Computed values

Ti2SnO6 (P-31m) was studied in PBEsol, where its computed band gap equals 1.87 eV.
Within HSE06, tetragonal CuNb2 (I4/mcm) is found to have a lowest zone-center optical phonon frequency (negative if imaginary) of 60.46 cm^-1.